When an O atom (bonded to 1 In and 3 Zn; 3.82 Å from the defect) at an O vacancy (charge +2; the missing O was bonded to 1 In, 1 Ga and 2 Zn; nearest metals Zn at 1.9 Å, Ga at 2.4 Å, Zn at 2.5 Å, In at 2.6 Å and Ga at 3.4 Å) in amorphous InGaZnO4 is calculated with DFT (r2SCAN) (remark: not checked against measurements; a learned potential made the glass; includes a lasting rearrangement of the glass; without the cell's charged background, about 0.2 eV higher per unit of positive charge; with the core hole its sign may differ), the initial-state O 1s core-level binding energy shift relative to the O average in the defect-free film is -0.02 eV and the initial-state contribution to the O 1s binding energy shift, referenced to the same atom with no defect present is 0.07 eV.